First-principles data

rev-vdW-DF2 predicts that Mo(CO)6 on unpassivated, bare Ti(0001) (molecular adsorption, coverage 0.84 nm⁻²) (remark: the program warned about an electronic state; at best metastable, as a reacted form is lower in r2SCAN+rVV10) has a min. d(Mo–Ti), adsorbate Mo to surface Ti of 2.70 Å.